Computed values

* C6 Nb3 V2 W1 (Pm, No. 6), point defect Ta_Nb (site 3 of 3), 1 in 6: DFT (PBEsol) mean density of states in a window of roughly ±0.4 eV centred on EF 0.438 states/eV per atom